When chlorine in an interstitial position in dipalladium silicide in P6̄2m (most stable site, Cl next to 9 Pd and 2 Si, host Si displaced off the lattice sites, Cl taken from HCl with release of H₂) is calculated with PBEsol on rescaled r2SCAN geometries (remark: not checked against measurements), the E_sol (no ZPE) is 3.46 eV and the ZPE-corrected solution energy (ZPE from r2SCAN) is 3.44 eV.
When the reaction N-H* + Ge(OMe)4 → N-Ge(OMe)3* + MeOH (first ligand exchange) on β-Si3N4(0001) with 6.0 NH2 and 6.0 NH per nm² (1.50 nm² cell) is calculated with transition-state theory on rev-vdW-DF2//r2SCAN+rVV10 (remark: r2SCAN+rVV10 missed its lab check on barriers), the lg(k/s⁻¹) for passage over the barrier from the adsorbed state at 100 °C is 7.7, the lg(k/s⁻¹) for passage over the barrier from the adsorbed state at 200 °C is 8.8, the lg(k/s⁻¹) for passage over the barrier from the adsorbed state at 300 °C is 9.6 and the lg(k/s⁻¹) for passage over the barrier from the adsorbed state at 400 °C is 10.1.
We ran DFT (r2SCAN) on C trapped at a vacancy of Zr in ZrB2 in P6/mmm (C next to 3 B, host B displaced off the lattice sites) (remark: rough, from a coarse k-mesh) and found that its relaxation volume ΔV_rel is -6.3 Å³.
When Ti(N(CH3)2)3Cp adsorbed on Si-terminated C54-TiSi2(111) precovered with 3.3 N(CH3)2 per nm² (supercell area of 1.82 nm²) is calculated with r2SCAN+rVV10//rev-vdW-DF2 (remark: the same calculation in rev-vdW-DF2 missed its lab check on clean surfaces), the E_form vs. Ti(N(CH₃)₂)3Cp(g) is -0.76 eV.
We ran PBEsol on HSE06 geometries on silicon-site phosphorus in zirconium(IV) silicate in I4₁/amd (charge -2, spin 1/2, about C1 symmetry, nucleus: P with 3 O at 1.65 to 1.83 Å and 1 Si at 2.45 Å, part of the defect and with the most spin) (remark: this charge is never the stable one) and found that its spin-up minus spin-down electron count in the atom's Voronoi cell is 0.420 electrons.
We ran RPBE on Ag at the Mo(110)/TiN(001) coincidence interface (solute coverage 1 atom per 0.84 nm², 12:10 coincidence cell, 26.2° rotation, TiN strained -1.9% and -4.1%) (remark: the same calculation in r2SCAN missed its lab check; an idealized interface, with no sites tried inside the TiN; the fracture surfaces are metastable) and found that its ΔW_sep per solute atom (Rice-Wang), solute on the TiN fracture surface, negative for embrittlement is 0.32 eV.
We ran optB88-vdW//rev-vdW-DF2 on transfer of one H atom from adsorbed cyclo[CH(CH₂CH₃)CH₂CH₂CH₂CH₂] to the surface, giving cyclo[C(CH₂CH₃)CH₂CH₂CH₂CH₂]*, on the aluminum-terminated (101̄1) facet of Ni₂Al₃ (remark: the same calculation in rev-vdW-DF2 missed its lab check) and found that its ETS − EIS, with the adsorbed reactant as initial state is 1.61 eV and its saddle-point energy with respect to the gaseous reactant is 0.92 eV.
When a surface Hf atom (bonded to 4 F and 4 O; 2.2 Å below the adsorbate-free surface's top heavy atom) beside intact adsorbed EtCOOH on fluorinated m-HfO₂(1̄11) at a coverage of 18.3 F atoms nm⁻² (adsorption density 0.76 nm⁻²) is calculated with r2SCAN+rVV10 (remark: the surface is metastable, as it has a lower form; a bond of the surface opens), the shortest Hf–F bond length is 1.89 Å, the distance from Hf to its farthest bonded F neighbor is 2.24 Å, the shortest Hf–O bond length is 2.08 Å and the distance from Hf to its farthest bonded O neighbor is 2.42 Å.
We ran LC-ωPBE-D3(BJ)/SMD//B3LYP-D4 on the aqueous cleavage of the P-O bond of PO(OH)2-OPO(OH)2 (a cluster model of phosphosilicate glass) by HF2⁻ (3 further explicit waters, etchant at 1 mol/L, associative path) (remark: this method missed its lab check; the change with temperature is unreliable) and found that its decadic logarithm of the Eyring–Polanyi rate per bond in s⁻¹ at 80 °C with etchant at 1 mol dm⁻³ is -0.9.
We ran r2SCAN+rVV10 on monoclinic P21/c ZrO₂ co-doped with Si (3.12%) and Ti (3.12%) on the cation sublattice (relaxed lattice parameters and positions (zero stress), one Zr₃₀SiTiO₆₄ SQS, no configurational averaging) and found that its density is 5.689 g/cm3 and its effective frequency of the polar lattice vibrations is 346 1/cm.
We ran DFT (r2SCAN) on Fe on Y's site in cubic Y2O3 in Ia-3 (on the 8a site with 6 O neighbours at a mean 2.28 Å) and found that its Fe local moment for q = +1 (PAW sphere) is 3.48 μ_B, its Fe local moment for q = 0 (PAW sphere) is 4.14 μ_B, its Fe local moment for q = -1 (PAW sphere) is 3.66 μ_B and its Fe local moment for q = -2 (PAW sphere) is 3.15 μ_B.
We ran r2SCAN ΔSCF on r2SCAN+rVV10 geometries on a C atom (in a molecule with no bond to the surface; bonded to 3 H and N) of intact adsorbed HNEtMe on low-cristobalite SiO₂ (101) facet terminated by single silanols at 4.9/nm² (adsorption density 0.61 nm⁻²) (remark: not checked against measurements; at best metastable, as a reacted form is lower) and found that its core-level C 1s binding-energy shift (relative to C bonded to 3 H and N in gaseous HNEtMe) is 0.37 eV, its initial-state part of the C 1s shift (relative to C bonded to 3 H and N in gaseous HNEtMe) is 1.02 eV and its final-state (screening) part of the C 1s shift (relative to C bonded to 3 H and N in gaseous HNEtMe) is -0.65 eV.
When zinc-site silver in sphalerite (zinc monosulfide) (N↑ − N↓ equivalent to 2 μB at q = +1 and 1 μB at q = 0) is calculated with hybrid DFT (HSE06) (remark: from an extrapolated curve; such barriers missed their lab check, and real ones can be far lower), the classical activation energy for hole capture at charge 0, from the CC diagram is 0.03 eV and the Eb (Marcus), hole capture, q = 0 is 0.03 eV.
We ran DD-PBE0 on HSE06 geometries on silicon-site rhenium in 4H-carborundum (4H polytype, charge +2, spin 1/2, on the quasi-cubic site of Si, about C1 symmetry, nucleus: Si with 4 C at 1.86 to 1.92 Å, 3.15 Å from the atom with the most spin, mean of 2 alike) (remark: the isotropic part lacks core polarization) and found that its A_iso(²⁹Si) is -25.2 MHz and its axial component b of the ²⁹Si hyperfine tensor (A∥ = a + 2b) is -2.76 MHz.
We ran harmonic transition-state theory on optB88-vdW//rev-vdW-DF2 on the reaction Cu(CH3CH(CH2)CH3)* + H* → Cu* + CH3CH(CH3)CH3* on Al/Cu-terminated θ-CuAl2(101) (remark: the same calculation in rev-vdW-DF2 missed its lab check on barriers; the barrier may be far too high, as the path may not begin at the reactant's lowest pose; the path may not begin at the reactant's pose) and found that its log10 of the reverse rate constant in s⁻¹ at 300 °C, per site at unit coverages is -0.2.
When CH on Se's site in free-standing monolayer PdSe2 (pentagonal) is calculated with r2SCAN+rVV10 (remark: such values missed their lab check), the E(+/0) - E_VBM is -0.21 eV, the E_CBM - E(+/0) is 1.82 eV, the ε(+1/0) vs. vacuum is -5.82 eV, the E(0/-) - E_VBM is 0.64 eV, the E_CBM - E(0/-) is 0.97 eV and the ε(0/-1) vs. vacuum is -4.97 eV.
When the reaction AlH(CH3)2* → Al(CH3)2* + H* on Al-terminated Al3Ta(110) precovered with 8.6 CH3O per nm² (1.4 nm² cell) is calculated with rev-vdW-DF2 (remark: this method missed its lab check on clean surfaces' barriers; the surface itself rearranges; the layer rearranges into a higher form than its reference, and a lower one may exist; an adsorbed state may be short-lived; the layer has a lower arrangement that the search missed; the barrier may be too low, as DFT didn't follow the whole path), the ETS − EIS, with the adsorbed reactant as initial state is 0.55 eV.
We ran r2SCAN molecular dynamics on one impact of a neutral 50 eV Ar atom on Si0.5Ge0.5(100)-(2×1), with one Cl on each dimer atom (incident along the normal, aimed at a point 0.1 Å from the highest atom, which is Cl, on a line that passes 0.10 Å from Cl 2.0 Å above the top and 0.75 Å from Ge at the top, slab at 0 K, depths below the host's highest atom, negative above it) (remark: the slab is thin for this impact; one trajectory, not a mean) and found that its instantaneous penetration depth of the projectile at 46.7 fs is -3.24 Å, its instantaneous penetration depth of the projectile at 71 fs is -3.69 Å, its instantaneous penetration depth of the projectile at 94.2 fs is -4.13 Å, its instantaneous penetration depth of the projectile at 117.7 fs is -4.58 Å and its instantaneous penetration depth of the projectile at 141 fs is -5.03 Å.
When a Zn atom (bonded to 4 O; 3.77 Å from the defect) at an O vacancy holding one H (charge -1; as H on metal; the missing O was bonded to 2 In and 1 Ga; nearest metals Ga at 1.6 Å, In at 1.7 Å, In at 2.4 Å, Zn at 3.3 Å and Zn at 3.7 Å) in amorphous In-Ga-Zn oxide (In:Ga:Zn = 5:1:6) is calculated with HSE06 on r2SCAN geometries (remark: such values missed their lab check; a learned potential made the glass; it may ionize in a larger cell; metals trap two of the electrons, and in HSE06 such forms are almost never as stable as charge +1), the ⁶⁷Zn quadrupole coupling constant (C_Q) is 21.1 MHz.
We ran rev-vdW-DF2 on an isolated Bi adatom on F-passivated Si(111) with one F per top-layer Si atom (remark: the same calculation in r2SCAN+rVV10 missed its lab check on metal adatoms; the adatom is metastable, as it's lower once it enters or rearranges the surface; an idealized termination) and found that its adsorption energy referenced to the isolated gas-phase atom (negative if bound) is -0.191 eV.
We ran RPBE-D3//r2SCAN+rVV10 on Si₂Cl₆ adsorbed on fluorinated bixbyite In₂O₃(111) with 3.4 bridging F per nm² (molecular adsorbate, areal density 0.56 nm⁻²) (remark: not checked against measurements; at best metastable, as a reacted form is lower in r2SCAN+rVV10; a bond of the surface opens) and found that its adsorption energy, negative when adsorption is favourable is -0.61 eV.
We ran r2SCAN on r2SCAN+rVV10 geometries on intact adsorbed HCOOH on pristine (0001) facet of hexagonal-phase La₂O₃ (adsorption density 0.83 nm⁻²) (remark: at best metastable, as a reacted form is lower; a bond of the surface opens) and found that its adsorbate-induced VL shift vs. the surface before adsorption is -0.06 eV.
We ran r2SCAN+rVV10 on the reaction Al-O + H2 → Al-H + H-O of one molecule with one Al-O bond in amorphous HfAl2O5 (at one 1.82 Å bond picked as typical, with the attacked Al bonded to 5 O, and the leaving O to 3 Al at angles of 98° and 132° to the bond, at the transition state) (remark: a learned potential made the glass; other bonds change too; the attacked bond doesn't fully break) and found that its Bader charge on the attacked Al atom is 2.48 e, its leaving O Bader charge is -1.52 e, its QTAIM charge of the molecule's attacking H atom is -0.61 e and its partial charge (Bader) on the transferred H is 0.47 e.
We ran TASK on interstitial H near the interface of HfO2 on In-terminated InAs(001) (6.2 Å into the InAs from interface 1, the upper cation-terminated (001) face of InAs against HfO2, bonded to 1 As at charge +1, bonded to 1 In at charge -1) (remark: one site in one model; a metastable level in HSE06; its depth differs with its charge; the same calculation in HSE06 missed its lab check) and found that its E(0/-1) − EV, with EV of InAs is 0.37 eV.
We ran PBEsol on rescaled RPBE geometries on interstitial P in Co in P63/mmc (ferromagnetic, under 1 bar each of PH3 and H2, if no compound forms) (remark: not checked against measurements) and found that its log10 of the equilibrium concentration of dissolved P in atoms per host atom at 100 °C is -23.4, its log10 of the equilibrium concentration of dissolved P in atoms per host atom at 400 °C is -12.4 and its log10 of the equilibrium concentration of dissolved P in atoms per host atom at 800 °C is -7.2.
We ran HISS on a Si dangling bond backed by two Si and one Ge near the SiO₂/Si₀.₅Ge₀.₅(001) interface, with the Si₀.₅Ge₀.₅ strained to Si (0.8 Å into the Si0.5Ge0.5 from interface 2, total charge 0, reaction: Si-H + H′2 → Si-H′ + HH′) (remark: one path at one site in one model; the same calculation in HSE06 missed its lab check) and found that its initial-state energy EIS referenced to the isolated neutral passivated dangling bond and H₂(g) is 0.28 eV, its transition-state energy ETS referenced to the isolated neutral passivated dangling bond and H₂(g) is 2.83 eV and its energy of the final configuration relative to an isolated uncharged passivated centre and one H₂ molecule in vacuum is 0.65 eV.
We ran optB88-vdW//rev-vdW-DF2 on the SiI₃OCH₃* → SiI₂OCH₃* + I* elementary reaction on Si-terminated ZrSi₂ ((021) facet, axes c < a < b) (remark: the same calculation in rev-vdW-DF2 missed its lab check) and found that its ETS − EIS, with the adsorbed reactant as initial state is 0.04 eV and its saddle-point energy with respect to the gaseous reactant is -0.94 eV.
When an N atom (in C9H17N2Zr; bonded to 2 C and Zr, and to Zn of the surface; one of 2 alike) of the adsorbed product of the step O-H* + ZrCp(NMe2)3 → O-Zr(C5H5)(NMe2)2* + HNMe2 on hydroxyl-covered wurtzite-type ZnO(0001) bearing 5.6 bridge-bonded OH groups per square nanometer (adsorption density 0.92 nm⁻²) is calculated with r2SCAN on r2SCAN+rVV10 geometries (remark: the slab has an unscreened polarization field; the product may have lower forms), the N Bader charge (ground state) is -1.22 e, the q_Bader(N) with the core hole (hole charge included) is -1.18 e, the Bader electrons gained by the adsorbate upon core-hole creation (overestimates the charge transfer) is 0.25 and the initial-state ΔBE(N 1s) range across like atoms (max − min) is 0.07 eV.
We ran r2SCAN+rVV10 on the ligand transfer F* + In(CH3)3 → CH3* + InF(CH3)2, which hands CH3 to a top Zr atom (originally bonded to 6 F) on β-ZrF4(100) (1.54 nm² cell) (remark: not checked against measurements) and found that its adsorption energy E_ads prior to reaction, with negative values for exothermic adsorption is -1.17 eV, its overall reaction energy, separated reactants to separated products is 1.03 eV, its reaction energy from the separated reactants to the adsorbed products, before desorption is -1.05 eV and its desorption energy of the volatile product is 2.08 eV.
We ran DFT (r2SCAN) on AlN in the flat-layer P6_3/mmc-type hexagonal structure (planarity imposed), with Zn on 16.7% and Zr on 16.7% of cation sites (epitaxially strained to the (0001) plane of the wurtzite phase at -1% biaxial strain, single Al₃₂Zn₈Zr₈N₄₈ SQS) (remark: not checked against measurements) and found that its relative energy (wurtzite film = 0) is 378.9 meV per formula unit.
We ran RPBE on r2SCAN geometries on scandium diffusion via vacancies in ruthenium monosilicide in Pm3̄m (occupying the Ru lattice site, associated with a missing Ru atom) (remark: not checked against measurements; an upper bound; activation energies built on it missed their lab check) and found that its migration energy for three-dimensional diffusion is 3.31 eV and its highest saddle-point energy for solute jumps, relative to the most stable solute–vacancy pair is 2.28 eV.
We ran BEEF-vdW on rescaled rev-vdW-DF2 geometries on S in place of one Ti atom 4.5 Å below the Ti(0001) surface (remark: the same calculation in rev-vdW-DF2 missed its lab check on pure metals; magnetic, but relaxed without spin) and found that its energy to replace one titanium atom with sulfur, using gaseous H₂S minus H₂ as the source and solid titanium as the sink is -1.06 eV.